Calculated properties

We ran PBE+D3 on GeSiO4 (Pc) (remark: doubtful: it includes the strain energy of another functional's geometry) and found that its formation energy is -2.12 eV/atom.
When ScInGa4Al6N12 (P1) is calculated with r2SCAN, the formation energy is -1.20 eV/atom.
When Ga$_{10}$AlInP$_{10}$As$_{2}$ (P1, triclinic) is calculated with r2SCAN, the formation energy is -0.34 eV/atom.
When Mg$_{3}$Zn$_{2}$CdO$_{6}$ (Pm, monoclinic) is calculated with PBEsol, the formation energy is -1.96 eV/atom.
We ran MACE-MPA-0 (machine-learned potential) on ordered GaSb$_{0.25}$As$_{0.75}$ (P-43m, cubic) and found that its formation energy is -0.28 eV/atom.
We ran PBEsol on Li$_{2}$Ge$_{2}$TaNbO$_{10}$ (P2$_{1}$/m, monoclinic) (remark: doubtful: it includes the strain energy of another functional's geometry) and found that its formation energy is -2.33 eV/atom.
We ran r2SCAN+rVV10 on Sc2AlInN4 (Pmm2) (remark: doubtful: it includes the strain energy of another functional's geometry) and found that its formation energy is -1.40 eV/atom.
When ordered Al$_{0.5}$Ga$_{0.5}$As (Cm, monoclinic) is calculated with r2SCAN (remark: doubtful: it includes the strain energy of another functional's geometry), the formation energy is -0.53 eV/atom.
We ran LAK on AuTl$_{2}$ (I4/mcm, tetragonal) (remark: doubtful: it includes the strain energy of another functional's geometry) and found that its formation energy is 0.00 eV/atom.
We ran PBEsol on Ni$_{2}$PdSb$_{4}$ (C2/m, monoclinic) and found that its formation energy is -0.24 eV/atom.
We ran LDA on a two-dimensional crystal of 3R-niobium disulfide (1-layer slab) (remark: doubtful: it includes the strain energy of another functional's geometry) and found that its formation energy is -1.19 eV/atom.
When PdNiSi (P-62m, hexagonal) is calculated with MACE-MPA-0 (machine-learned potential), the formation energy is -0.62 eV/atom.
We ran PBE on Co$_{3}$RuSi$_{8}$ (Pm-3m, cubic) and found that its formation energy is -0.40 eV/atom.
We ran PBEsol on ordered AgBr$_{0.25}$Cl$_{0.75}$ (Pm-3m, cubic) and found that its formation energy is -0.40 eV/atom.
When In$_{3}$Ga$_{3}$As$_{2}$Sb$_{4}$ (Cm, monoclinic) is calculated with r2SCAN (remark: doubtful: it includes the strain energy of another functional's geometry), the formation energy is -0.26 eV/atom.
We ran LDA on geikielite (MgTiO3) (R-3) (remark: doubtful: it includes the strain energy of another functional's geometry) and found that its formation energy is -3.30 eV/atom. Measurements on it find a formation enthalpy of -1573.6 kJ/mol.
When In$_{3}$PAsSb (P3m1, trigonal) is calculated with PBEsol, the formation energy is -0.13 eV/atom.
When C54 titanium digermanide is calculated with revPBE (remark: doubtful: it includes the strain energy of another functional's geometry), the formation energy is -0.40 eV/atom.
When NaLaHfZrO$_{6}$ (Cm, monoclinic) is calculated with r2SCAN, the formation energy is -3.57 eV/atom.
When HfZrS$_{3}$Te (Cm, monoclinic) is calculated with PBE (remark: doubtful: it includes the strain energy of another functional's geometry), the formation energy is -1.37 eV/atom.
We ran PBEsol on BaSrHfSnO$_{6}$ (I-4, tetragonal) and found that its formation energy is -2.92 eV/atom.
We ran optB86b-vdW on Zn2Sn2As3P (C2) (remark: doubtful: it includes the strain energy of another functional's geometry) and found that its formation energy is -0.16 eV/atom.
When Bi$_{2}$Sb$_{2}$S$_{3}$Se$_{3}$ (Cm, monoclinic) is calculated with PBE+D3(BJ), the formation energy is -0.34 eV/atom.
We ran PET-MAD-S 1.6+D3(BJ) (machine-learned potential) on Na$_{6}$SbBi (P-6m2, hexagonal) and found that its formation energy is -0.56 eV/atom.
We ran MACE-MPA-0 (machine-learned potential) on Ba$_{3}$SiO$_{5}$ (tribarium silicate) (I4/mcm, tetragonal) and found that its formation energy is -3.00 eV/atom.
We ran SCAN on a two-dimensional crystal of W$_{2}$NbReS$_{8}$ (remark: doubtful: it includes the strain energy of another functional's geometry) and found that its formation energy is -0.91 eV/atom.
We ran PBEsol on MgCd$_{4}$Zn$_{3}$O$_{8}$ (Pm, monoclinic) and found that its formation energy is -1.40 eV/atom.
We ran PBE+D3(BJ) on Ga2AlBAs4 (P3m1) (remark: doubtful: it includes the strain energy of another functional's geometry) and found that its formation energy is -0.08 eV/atom.
We ran r2SCAN+D3(BJ) on ReMo2NbS8 (Pmm2, #25) and found that its formation energy is -0.97 eV/atom.
We ran PBE on In3Al2P5 (Imm2) and found that its formation energy is -0.38 eV/atom.
We ran LDA on TaNbSe$_{2}$Te$_{2}$ (Cm, monoclinic) (remark: doubtful: it includes the strain energy of another functional's geometry) and found that its formation energy is -0.64 eV/atom.
We ran PBEsol on VMnSi4 (C2/m) and found that its formation energy is -0.52 eV/atom.